Simulation summary

[GGA-PBEsol] ScVO3 (space group Pnma), (001) surface, 5.0 Å film (remark: doubtful: the result may have an error that comes from the set-up or the analysis): maximum site-projected spin moment = 1.424 μ_B
[DFT-LDA] rhombohedral Al2B3P4As(11-20) surface (space group R3m), 3.5 Å film: theoretical E_gap = 0.87 eV
[TM] tetragonal YRh2Sn(100) surface (space group I4/mmm), 11.1 Å film: E_vac − EF = 3.68 eV
[GGA-PBEsol] BaIn (space group Cmcm): density of electronic states g(E) within roughly 0.2 eV on either side of the Fermi level = 0.412 states/eV per atom
[DFT-LDA] cubic Ti4As3 (space group I-43d), Ga-for-As substitution, 1 in 12: density of electronic states g(E) within roughly 0.4 eV on either side of the Fermi level = 0.774 states/eV per atom
[HSE12s] monoclinic Y2FeC2(001) surface (space group C2/m), 22.5 Å film: net spin moment = 0.38 μB per atom
[r2SCAN meta-GGA] α-TiCr2, Na-for-Cr substitution, 1 in 16: density of electronic states g(E) within roughly 0.4 eV on either side of the Fermi level = 0.881 states/eV per atom
[r2SCAN meta-GGA] AgCrTe2 (space group R-3m), (10-10) surface, 3.4 Å film: net spin moment = 0.79 μB per atom